First-principles data

formula; symmetry; system; theory; remark; result
wurtzite GaN; P63mc; Mn on Ga's site next to interstitial N, charge 0, spin 5/2, about C1 symmetry; HSE06; "a state with opposed spins is lower; not HSE06's ground state"; "spin population summed over all Ga atoms 0.14 electrons; spin population summed over all Mn atoms 3.90 electrons; spin population summed over all N atoms 0.96 electrons"
gallium(III) phosphide; -; technetium substituting for gallium, -1 charge state, S = 1/2, near-C3v symmetry; DD-PBE0 on HSE06 geometries; -; "spin population summed over all Ga atoms 0.21 electrons; spin population summed over all P atoms 0.29 electrons; spin population summed over all Tc atoms 0.50 electrons"
germanium; -; pair made of sulfur on a lattice site and gallium on a lattice site, experimental lattice constants, 0 charge state, S = 1/2, approximate C_3v symmetry; r2SCAN on HSE06 geometries; "the cell is far too small for this state; sensitive to the k-mesh"; "spin population summed over all Ga atoms 0.01 electrons; spin population summed over all Ge atoms 0.93 electrons; spin population summed over all S atoms 0.06 electrons"
ordered Hf₀.₅Zr₀.₅O₂; #7; pair made of nitrogen substituting for oxygen and gallium substituting for hafnium, ferroelectric orthorhombic phase with alternating (001) planes of Hf and Zr, q = -1, S = 1/2, at the O site neighboring 2 Hf and 1 Zr at 2.11 Å on average, near-C1 symmetry; HSE06; this charge is never the stable one; "spin population summed over all Ga atoms -0.01 electrons; spin population summed over all Hf atoms -0.01 electrons; spin population summed over all N atoms 0.88 electrons; spin population summed over all O atoms 0.14 electrons; spin population summed over all Zr atoms -0.01 electrons"
magnesia; -; pair made of the magnesium vacancy and gallium substituting for magnesium, Q = +1, S = 1, pseudo-C2v symmetry; DD-PBE0 on HSE06 geometries; -; "spin population summed over all Ga atoms 0.00 electrons; spin population summed over all Mg atoms -0.02 electrons; spin population summed over all O atoms 2.02 electrons"